With PBEsol, we obtain for ThFeC (P42/mmc) a mass per unit volume of 10.14 g/cc, an energy relative to competing phases of 35 meV/atom and a density of states at the Fermi level of 0.47 per eV per atom.
With r2SCAN+rVV10, we obtain for Be4AlC2N (P63mc) a mass per unit volume of 2.72 g/cc, an energy relative to competing phases of 67 meV/atom and a cohesive energy (E_coh) of 5.51 eV per atom.
With r2SCAN, we obtain for Li4Y3InF16 (P-4) a compression modulus of 90 GPa.
Calculations on CrIr2Ag (P63/mmc) with r2SCAN yield a mass per unit volume of 15.59 g/cc, an energy relative to competing phases of 166 meV/atom, a cohesive energy (E_coh) of 5.17 eV per atom and a density of states at the Fermi level of 0.53 per eV per atom.